When W2ZrO8 [C2/m] is calculated with rSCAN, the strong optical absorption onset E_onset at 10 μm⁻¹ is 3.837 eV, the reflectance (589 nm) is 12.85 %, the optical constant n at 589 nm is 2.118, the 589 nm extinction coefficient is 0.000, the optical constant n at 193 nm is 1.944 and the 193 nm extinction coefficient is 0.895. When VSr2N3 [C2/c] is calculated with GGA-PBEsol, the ΔHf is -1.2 eV per atom. We ran r2SCAN+rVV10 on a neutral Fe vacancy in A-site-ordered perovskite Cu3Fe4LuO12 (supercell size: 40 atoms, reference: pure elements) (remark: doubtful: it includes the strain energy of another functional's geometry) and found that its formation energy is 4.8 eV. We ran HSE on AlB5N6 [P3m1] and found that its a-axis length is 2.633 angstrom and its cell length c is 13.10 angstrom. We ran EAM (force field) on WCo3Al2 [P4/mmm] (remark: doubtful: it relaxed to a cell whose proportions differ from the given one's by over 8%) and found that its elastic constant C44 is 77.28 GPa, its Poisson's ratio (Hill) is 0.354, its longitudinal sound velocity vl (polycrystalline) is 4.596 km/s, its speed of sound (shear waves, polycrystal) is 2.183 km/s and its θD from elastic constants is 303.8 K. We ran r²SCAN on the (11-20) surface of Co3NiCu3 [R3m] (4.9 Å film) and found that its mean NN distance is 2.382 angstrom, its extent of the slab's atomic coordinates along the surface normal is 3.634 angstrom and its shortest interatomic distance d_min is 2.354 angstrom. We ran TPSS on the (110) face of PtRb2H6 [Fm-3m] (thickness t = 8.9 Å) and found that its computed direct band gap is 4.446 eV. We ran GGA-PBEsol on the (110) face of Cu2Pt3Co [Pmm2] (thickness t = 4.3 Å) and found that its mean NN distance is 2.528 angstrom, its extent of the slab's atomic coordinates along the surface normal is 2.307 angstrom and its shortest interatomic distance d_min is 2.356 angstrom. We ran r²SCAN on Ru7Ni [P-6m2] and found that its DOS within ~0.4 eV of EF is 1.026 states/eV per atom and its alloy formation energy referenced to the P63/mmc phases of ruthenium and nickel is 66.97 meV per atom. We ran HSE06+D3(BJ) on Bi incorporated on the S sublattice (site 2 of 3) in Nb2PdS6 [C2/m] (sublattice concentration 1/18) and found that its ΔE_sub is 2.2 eV. We ran GGA-PBEsol on Fe incorporated on the Rh sublattice (next to 8 Rh and 4 Ru) in Rh5Ru4 [I4/mmm] (sublattice concentration 1/15) and found that its DOS within ~0.4 eV of EF is 1.028 states/eV per atom, its spin polarisation of the electronic states near the Fermi level is -2.76 %, its net μ_spin per cell is 1.591 μB and its maximum site-projected spin moment is 2.405 μB. We ran rVV10 on Zr2HfS3Te3 [P1] and found that its a-axis length is 3.811 angstrom, its length of lattice vector b is 6.532 angstrom and its cell length c is 10.14 angstrom. When the (100) face of Al3Zr2 [Fdd2] (thickness t = 7.2 Å) is calculated with LDA, the workfunction is 4.1 eV. We ran r²SCAN on the (10-10) surface of Zr6Ga2Al [P-62m] (13.0 Å film) and found that its workfunction is 3.7 eV. We ran rVV10 on a 2D form of ordered In0.5Ga0.5Te [P-3m1] (thickness 1 layer) (remark: doubtful) and found that its CBM depth below vacuum is 4.4 eV. We ran GGA-PBEsol on Ru incorporated on the Ir sublattice in IrFe2Ti [F-43m] (sublattice concentration 1/8) and found that its ΔE_sub is 0.5 eV.